Calculated properties

Within r2SCAN+rVV10, glassy 58.9SiO2–22.1TiO2–13.7CaO–5.3B2O3 (mol%) (remark: a learned potential made the glass) is found to have a mass density (ρ) of 2.60 g cm⁻³.
Within r2SCAN+rVV10, glassy 43.4ZnO–42.3SnO2–14.3In2O3 (mol%) (remark: a learned potential made the glass) is found to have a site-averaged In Born charge of 3.31 e, a site-averaged O Born charge of -2.09 e, a site-averaged Sn Born charge of 4.00 e and a site-averaged Zn Born charge of 2.17 e.
Within r²SCAN, melt-quenched amorphous Nb25Ni25Ti25Zr25 (remark: a learned potential made the glass) is found to have a vibrational specific heat (harmonic, T = 500 K) of 0.336 J/(g K) and a vibrational specific heat (harmonic, T = 600 K) of 0.338 J/(g K).
Within a learned potential, amorphous Si74Al18Y8 oxide is found to have a mass density (ρ) of 2.488 g cm⁻³, a number density of 68.633 atoms/nm³ and an average cation CN of 4.196.